Computed values

Hf₃Ge₃N₈ (space group R3, rhombohedral), carbon replacing nitrogen (next to 3 Ge), 1 in every 16 substituted
functional: DFT (PBEsol)
remark: doubtful: it includes the strain energy of another functional's geometry
substitutional energy: 2.20 eV

Pt2TlS3 (space group P-3m1), Cd substituting for Tl, 1 in 6
functional: DFT (PBE)
remark: doubtful
substitutional energy: 0.72 eV

VNbTaN₃ (space group P3m1, trigonal), carbon replacing nitrogen (next to 3 Ta and 3 V), 1 in every 12 substituted
functional: DFT-LDA
substitutional energy: 2.39 eV

WTe₂ (tungsten ditelluride) (space group Pmn2₁, orthorhombic), iodine replacing tellurium (site 3 of 4), 1 in every 16 substituted
functional: r2SCAN+rVV10
remark: doubtful: it includes the strain energy of another functional's geometry
substitutional energy: 0.32 eV

GaHf₂Sb₃ (space group P4̄m2, tetragonal), germanium replacing gallium, 1 in every 4 substituted
functional: PET-OMAD-S (machine-learned potential)
substitutional energy: -0.05 eV

Ge₃N₄ (germanium nitride) (space group I4̄3d, cubic), hafnium replacing germanium, 1 in every 12 substituted
functional: DFT-LDA
remark: doubtful: it includes the strain energy of another functional's geometry
substitutional energy: -2.77 eV

Ga₂InP₃ (space group I4̄m2, tetragonal), silicon replacing gallium, 1 in every 10 substituted
functional: DFT (PBEsol)
substitutional energy: 1.34 eV

4H-silicon carbide (space group P6₃mc, hexagonal), boron replacing silicon (site 2 of 2), 1 in every 16 substituted
functional: PBE+D3
remark: doubtful: it includes the strain energy of another functional's geometry
substitutional energy: 2.42 eV

Fe₂CaSi₄O₁₂ (space group C2, monoclinic), nitrogen replacing oxygen (site 5 of 6), 1 in every 24 substituted
functional: r2SCAN+rVV10
remark: not the ground state; doubtful: it includes the strain energy of another functional's geometry
substitutional energy: 4.63 eV

ordered W₀.₇₅Mo₀.₂₅Se₁.₇₅Te₀.₂₅ (space group Cm, monoclinic), indium replacing tungsten (site 1 of 3), 1 in every 6 substituted
functional: vdW-DF2
remark: doubtful: it includes the strain energy of another functional's geometry
substitutional energy: 3.00 eV

Co₃Li₄OF₈ (space group Cm, monoclinic), manganese replacing cobalt (site 2 of 3), 1 in every 9 substituted
functional: r2SCAN meta-GGA
substitutional energy: -1.16 eV

Ga3AlN4 (space group Pm), Ge substituting for Ga (site 1 of 3), 1 in 12
functional: MACE-MPA-0 (machine-learned potential)
substitutional energy: 0.89 eV

ordered Ba₀.₇₅Sr₀.₂₅S (space group Pm3̄m, cubic), rubidium replacing strontium, 1 in every 4 substituted
functional: PW91
remark: doubtful: it includes the strain energy of another functional's geometry
substitutional energy: 3.01 eV

fcc nickel, substitutional iron dopant, 1 in every 27 substituted
functional: MACE-MPA-0 (machine-learned potential)
substitutional energy: -0.30 eV

ordered Cd₀.₅Zn₀.₅S₀.₅Se₀.₅ (space group R3m, rhombohedral), gallium replacing zinc (next to 4 S), 1 in every 8 substituted
functional: SevenNet-l3i5+D3(BJ) (machine-learned potential)
substitutional energy: 0.45 eV

Li6Cl5Br (space group P2/m), F substituting for Cl (site 2 of 3), 1 in 10
functional: DFT (PBEsol)
substitutional energy: -1.52 eV